Simulation summary

CaLaCu [Cmcm]; r²SCAN; CIELAB lightness L* 81; a* -1; b* 15; colour coordinate C* (CIELAB) 15